Simulation summary

Task: estimate the AM05 result for NiPd2Te6 (space group P-31m, No. 162).
Answer: E_form -0.23 eV per atom

Q: What does r2SCAN give for Cr3V (space group P4/mmm, No. 123)?
A: The cell parameter a is 4.045 angstrom and the length of lattice vector c is 2.861 angstrom.

Task: estimate the HSE12 result for the (010) surface of MgCd2SSe2 (space group Imm2) (12.6 Å film).
Answer: theoretical lowest direct bandgap 2.914 eV

Q: What does PET-MAD-S 1.6 (machine-learned potential) give for the neutral Ir vacancy in Sn4Ir (space group C2/m, No. 12) (30-atom cell, Ir-rich)?
A: The defect formation enthalpy ΔHf is 1.89 eV.

Task: estimate the HSE06+D3(BJ) result for PtZrSe4 (space group C2/m, No. 12).
Answer: theoretical maximum bandgap in the neighbourhood of the Fermi energy 0.985 eV and theoretical ε(lowest unoccupied) − ε(highest occupied) 0.985 eV

Task: estimate the r2SCAN result for Bi2O2Te (space group I4/mmm, No. 139).
Answer: theoretical ε(lowest unoccupied) − ε(highest occupied) 0.132 eV

Task: estimate the HSE06 result for Cr incorporated on the Ge sublattice in rhombohedral GeTe (12.5% Cr).
Answer: theoretical ε(lowest unoccupied) − ε(highest occupied) 0.000 eV, net spin magnetization integrated over the cell 4 μ_B and highest spin magnetic moment among all atomic sites 4.056 μ_B

Q: What does HSE06 give for a (11-20)-oriented surface of In2AuNi (space group P-3m1, No. 164) (6.2 Å film) (remark: doubtful)?
A: The electronic density of states near the Fermi level (within about 0.2 eV) is 0.383 states/eV per atom.

Q: What does PBEsol give for S incorporated on the N sublattice in AlLa3N (space group R-3m, No. 166) (1 in 7)?
A: The electronic density of states near the Fermi level (within about 0.4 eV) is 0.601 states/eV per atom.

Task: estimate the optB88-vdW result for a sheet of InBiS (space group C2/m) (3 layers).
Answer: electron effective mass m* 0.16 m_0

Q: What does PET-MAD-S 1.6 (machine-learned potential) give for a (101)-oriented surface of SrRbCl2Br (space group P4/mbm, No. 127) (4.7 Å film)?
A: The surface energy per unit area is 0.29 J/m2.

Task: estimate the SCAN+rVV10 result for a (100)-oriented surface of ZnLiKTe2 (space group C2/m, No. 12) (18.0 Å film).
Answer: theoretical bandgap 1.91 eV